Calculated properties

crystal; symmetry; system; functional; remark; calculated direct band gap [eV]; measured
Cu2InAlO4; P-6m2, no. 187; uniaxial [0001] strain of +1%; BLYP+D3(BJ); -; 1.050; -
ordered In0.4Al0.6Sb; R3m, no. 160; -; PW91; -; 0.340; -
Ge3Si3N8; R-3m; -; HSE06@PBE; -; 3.947; -
ordered Ge0.125Si0.875C; P3m1, no. 156; uniaxial [0001] strain of -0.75%; HSE06@PBE; -; 4.387; -
MoO2Br2; -; two-dimensional structure, biaxial strain ε_∥ = +0.5%; DFT (PBEsol); -; 1.510; -
TaNbO5; Cmmm, no. 65; -; DFT (PBEsol); -; 1.136; -
HfZrTi2O8; P-4m2, no. 115; -; DFT (PBE); -; 2.498; -
Cu2In2S3Se; C2, no. 5; under biaxial strain of -1.5% in the (001) plane; DFT (PBEsol); doubtful: the gap is so narrow that the bands may be crossed or inverted; 0.029; CuInS1.5Se0.5 (alloy, I-42d): band gap = 1.3 eV (film, spray pyrolysis)